First-principles data

According to r2SCAN ΔSCF, an O atom (neighbours Ga at 1.93 Å (which has 4 O), In at 2.08 Å (5 O), In at 2.22 Å (6 O), In at 2.32 Å (6 O); 2.05 Å from the defect) at an O vacancy (charge +2; the missing O was bonded to 4 In; nearest metals In at 2.1 Å, In at 2.2 Å, In at 2.5 Å, In at 2.7 Å and Ga at 3.7 Å) in amorphous indium-gallium oxide (1:1 In:Ga) (remark: not checked against measurements; a learned potential made the glass; without the cell's charged background, about 0.2 eV higher per unit of positive charge) has an O 1s XPS binding energy shift vs. the mean over O atoms in the defect-free film of 0.52 eV.
At the r2SCAN + spin-orbit coupling level, LuAuGe (P63mc) (r2SCAN structure) shows a Sharvin conductance per unit area through the (0001) plane of 0.0417 ×10¹⁵ S/m², a Sharvin conductance per unit area through the (10-10) plane of 0.0602 ×10¹⁵ S/m², a Sharvin conductance per unit area through the (11-20) plane of 0.0620 ×10¹⁵ S/m² and a Sharvin conductance per unit area through the (10-11) plane of 0.0576 ×10¹⁵ S/m².
At the HSE level, a V_{O}-Si_{Ga} pair in InGaZnO4 (indium gallium zinc oxide) (P2/m, no. 10) (with its cations ordered, in its lowest form at each charge) (remark: the pair may not be bound; not checked against measurements) shows a change in formation energy per unit tensile biaxial strain in the (001) plane for charge state +3 with the Fermi level at the valence band maximum of 230 meV/% and a dE^f/dε under [100] uniaxial tension, charge state +3, EF = EV of 18 meV/%.
At the transition-state theory on HSE06-D3(BJ)//r2SCAN+rVV10 with a ωB97M-V cluster correction level, the etch step (*GeH)(*Si)2SiF + HF(g) → (*GeH)(*Si)SiF2 + *SiH (HF breaking the Si-Si back bond) on Si0.5Ge0.5(100)-(2×1), with one H on each dimer atom (at the Si that starts bonded to F at 1.62, Si at 2.35, Si at 2.36 and Ge at 2.46 Å, whose 2.36 Å bond breaks, 1.22 nm² cell) (remark: r2SCAN+rVV10 missed its lab check on barriers; one random arrangement of the alloy) shows a log10 of the rate of passage through the TS in s⁻¹ per free site from the gas-phase reactant at 1 Torr and 25 °C of -19.3, a log10 of the rate of passage through the TS in s⁻¹ per free site from the gas-phase reactant at 1 Torr and 250 °C of -9.7, a log10 of the rate of passage through the TS in s⁻¹ per free site from the gas-phase reactant at 1 Torr and 600 °C of -4.5, a log10 of the forward rate constant (s⁻¹) at 25 °C, starting from the adsorbed reactant of -15.2, a log10 of the forward rate constant (s⁻¹) at 250 °C, starting from the adsorbed reactant of -3.3 and a log10 of the forward rate constant (s⁻¹) at 600 °C, starting from the adsorbed reactant of 3.0.
According to r2SCAN ΔSCF on r2SCAN+rVV10 geometries, a surface Ru atom (bonded to 9 Ru, and to Mo of the adsorbate; 0.1 Å above the adsorbate-free surface's top heavy atom) beside the adsorbed product of the step MoO2Cl2 → MoOCl2* + O* on clean Ru(0001) surface (coverage 0.99 per nm²) (remark: its lab check passed, but had no case like this; the product may have lower forms) has a binding energy of the Ru 3d5/2 photoemission line (zero at the Fermi level, calibrated using one measured line) of 279.88 eV, a Ru 3d5/2 binding energy shift relative to the substrate peak of -0.11 eV, an initial-state contribution to the Ru 3d5/2 core-level shift relative to the substrate peak of -0.21 eV and a final-state term of ΔEB(Ru 3d5/2) relative to the substrate peak of 0.10 eV.
At the HSE level, r-Al2Ti (r2SCAN structure) shows a mean Fermi velocity vF of 5.95 ×10⁵ m/s.
According to transition-state theory on HSE06-D3(BJ)//r2SCAN+rVV10, MoO2Cl2 adsorbed on a full inhibitor layer of aniline (bound by aniline + OH* → C6H6N* + H2O; 3.9 per nm²) on amorphous Ta2O5 film surface with an areal OH density of 4.7/nm² (1.27 nm² cell, gas at 10 Pa) (remark: not checked against measurements; one patch of a glass that a learned potential made; the slab has a lower form; with estimated vibrations) has a common logarithm of the fraction of sites occupied by the intact molecule at equilibrium at 400 °C, disregarding reactions of -8.3.
At the r2SCAN-D4/SMD//B3LYP-D4 level, the nucleophilic cleavage of the Si–Si bond by HO2⁻(aq) (O–O intact) in the silicon model cluster SiH2(SiH3)-SiH3 (3 further explicit waters, etchant at 1 mol/L, associative path) (remark: this method missed its lab check) shows a relative Gibbs energy of the pre-reactive complex (25 °C, separated reactants as zero) of 24.2 kJ mol⁻¹, a Gibbs free energy change at 25 °C from the separated reactants to transition state 1 (Si-O bond-forming step) of 29.5 kJ mol⁻¹, a ΔG(INT1, adduct) at 25 °C relative to separated reactants of 20.2 kJ mol⁻¹, a second-intermediate free energy referenced to the free reactants (bond broken, entering group bonded to the centre, 25 °C) of 55.9 kJ mol⁻¹ and a ΔG of the product complex vs. separated reactants (25 °C) of -52.7 kJ mol⁻¹.